Simulation summary

Q: What does HISS give for a neutral molybdenum-on-tungsten antisite defect in a sheet of WMoSeTe₃ (36-atom supercell) (remark: doubtful)?
A: The IP is 5.54 eV.

Q: What does DFT-HSE06 give for a neutral monovacancy (site 3 of 9) in Si (P2₁/m, #11) (36-atom supercell, elemental reference states) (remark: doubtful: the cell, or its vacuum, may be too small for this result)?
A: The E_form is 3.15 eV.

Q: What does r²SCAN+D4 give for the (110) surface of RbLiZnO2 (C2/m) (12.7 Å film)?
A: The E_vac − E_CBM is 1.34 eV.

Task: estimate the DFT-PBEsol result for KRb₃CdP₂ (R3m, #160).
Answer: electron effective mass m* 0.26 m₀

Q: What does SevenNet-l3i5+D3(BJ) (machine-learned potential) give for a neutral Y-on-Sc antisite (site 5 of 6) in YSc6GaN8 (Pmm2) (32-atom cell, from the pure elements)?
A: The E_form is 1.26 eV.

Task: estimate the DFT-HSE06 result for a neutral vacancy on the mercury sublattice in SrHgSn (Cmc2₁, #36) (24-atom supercell).
Answer: average DOS within approximately ±0.4 eV of the Fermi level 0.257 states/eV per atom

Q: What does DFT-r2SCAN give for an arsenic-on-selenium substitution (next to 1 Cu and 2 Sb) in BaCu₂Sb₂Se₆ (P1̄, #2) (1 in every 18 substituted)?
A: The ΔE_sub is 1.30 eV.

Q: What does r²SCAN+D3(BJ) give for a two-dimensional crystal of SbAt₃ (R3̄, #148) (N = 2 layers)?
A: The hole eff. mass (directional harmonic avg.) is 1.599 m₀.

Q: What does r²SCAN+rVV10 give for the (010) surface of FrRbCu2Te2 (Cm) (6.5 Å film)?
A: The IP is 3.88 eV.

Task: estimate the PET-OMAD-S (machine-learned potential) result for Nb₂Cu₄AlGa (P4/mmm, #123).
Answer: NbCu₂Al–NbCu₂Ga mixing energy (P4/mmm endmembers as reference) -1.244 meV per atom

Task: estimate the SOGGA result for a neutral Y vacancy in Y2ZnAl (P4/mmm) (32-atom cell).
Answer: average DOS within approximately ±0.4 eV of the Fermi level 0.725 states/eV per atom

Task: estimate the DFT-PBEsol result for a (112̄0)-oriented RbHgTlCl₆ surface (P312, #149) (3.4-Å-thick slab).
Answer: IP 7.18 eV

Task: estimate the DFT-HSE06 result for a bismuth-on-niobium substitution in PbNbF₆ (Fm3̄m, #225) (1 in every 4 substituted).
Answer: average DOS within approximately ±0.4 eV of the Fermi level 0.345 states/eV per atom

Task: estimate the DFT-PBEsol result for MnCo₂Zn (Fm3̄m, #225).
Answer: average DOS within approximately ±0.4 eV of the Fermi level 1.102 states/eV per atom, spin polarisation near the Fermi level 48.97 %, largest single-site spin moment (m_max) 2.364 μ_B, spin-orbit-induced magnetic anisotropy energy (positive for an easy axis) 0.000 meV per atom, magnetocrystalline anisotropy energy per unit volume (positive values favor an easy axis) 0.000 MJ/m³ and orbital magnetic moment of the most magnetic element 0.018 μ_B

Task: estimate the PET-MAD-S 1.6 (machine-learned potential) result for ScHfN (P3m1, #156).
Answer: cell volume per atom 15.5 Å^3/atom

Task: estimate the HISS result for Ba substituting for Sr in SrMg4Ge3 (P4/mmm) (1 in 4).
Answer: average DOS within approximately ±0.4 eV of the Fermi level 0.088 states/eV per atom